DFT results

Ga2Rh3Ca in P6/mmm, No. 191, V_{Rh}⁰, 36-atom supercell, elemental reference states by PBEsol → E_form 1.33 eV
Ga3Au4La in P4/mmm, No. 123, Ga_{Au}⁰, 32-atom supercell, elemental reference states by PBEsol → E_form 0.08 eV
Y5Ni2Bi in Fmmm, neutral Ni-on-Y antisite (14-fold site), 32-atom cell, from the pure elements by HSE06 (remark: doubtful: it includes the strain energy of another functional's geometry) → E_form 0.03 eV
SnPdHf in P63mc, No. 186, Sn_{Hf}⁰, 36-atom supercell, elemental reference states by r2SCAN+SOC (remark: doubtful: it includes the strain energy of another functional's geometry) → E_form 2.39 eV
Cu2InAlO4 in Pmma, neutral Cu-on-In antisite, 32-atom cell, from the pure elements by r2SCAN+D4 → E_form 2.56 eV
W5V4 in I4/mmm, No. 139, neutral antisite vanadium on the tungsten sublattice (14-fold site), 27-atom simulation cell, W-rich chemical potentials by r²SCAN → E_form 0.35 eV
SnMg4SiO8 in C2/m, No. 12, V_{O}⁰ (next to 3 Mg and 1 Si), 28-atom supercell, elemental reference states by optB88-vdW (remark: doubtful: it includes the strain energy of another functional's geometry) → E_form 6.76 eV
Co5FeMn2B4 in Cm, No. 8, Mn_{Co}⁰ (site 4 of 5), 36-atom supercell, elemental reference states by HSE06 (remark: doubtful: it includes the strain energy of another functional's geometry) → E_form 1.66 eV
RhNaSe2 in R-3m, No. 166, Rh_{Se}⁰, 28-atom supercell, elemental reference states by r2SCAN+rVV10 (remark: doubtful: it includes the strain energy of another functional's geometry) → E_form 3.53 eV
H2Ti6O13 in C2/m, No. 12, V_{Ti}⁰ (site 3 of 3), 42-atom supercell, elemental reference states by MS1 (remark: doubtful: it includes the strain energy of another functional's geometry) → E_form 12.97 eV
Ge8S3Te5 in Pm, No. 6, H_{i}⁰, 32-atom supercell, elemental reference states by r²SCAN (remark: doubtful: it includes the strain energy of another functional's geometry) → E_form 1.32 eV
Al3Ga3As2Sb4 in Pmm2, No. 25, V_{Al}⁰ (next to 2 As and 2 Sb), 24-atom supercell, elemental reference states by PET-MAD-S 1.6 (machine-learned potential) → E_form 2.94 eV